Crystal	Space group	System	Theory	V/N [A^3/atom]
Cu3Ni3P4Cl4	Imm2	-	DFT-PBE	17.3
LuAlO3 (LuAP)	C2/m	under an applied pressure of 6 GPa	DFT-PBE	11.2